## a-InGaZnO₄ at a low density of 5.24 g/cm³, In atom (with a share of the trapped electrons; neighbours O at 2.13, 2.14 and 2.15 Å; nearest metal Ga at 2.64 Å; 2.62 Å from the defect) at interstitial H (charge -1; as a hydroxyl; nearest metals Zn at 2.5 Å, Ga at 2.5 Å, In at 2.6 Å, In at 2.7 Å and Zn at 3.0 Å)
r2SCAN ΔSCF results
remark: not checked against measurements; a learned potential made the glass; metals trap two of the electrons, and in HSE06 such forms are almost never as stable as charge +1; includes a lasting rearrangement of the glass; without the cell's charged background, about 0.2 eV higher per unit of positive charge
core-level In 3d binding-energy shift (relative to its element's mean in the defect-free film): -0.03 eV